Computed values

Sc3InN4 (C2/c) / PET-MAD-S 1.6+D3(BJ) (machine-learned potential) / E − E(C2/m order, 46% unlike pairs) -6.310 meV per atom
Hf4CN3 (C2/m), C2/m chemical order, 42% hetero-pairs / SCAN (remark: doubtful: it includes the strain energy of another functional's geometry) / E − E(C2/m order, 46% unlike pairs) 6.786 meV per atom